Simulation summary

Crystal & Symmetry & Theory & ⟨dNN⟩ (Te site, 3-fold coordination) [Å] \\
\hline
As2TeSeBr2 & Pm & HSE06+D3 & 2.723 \\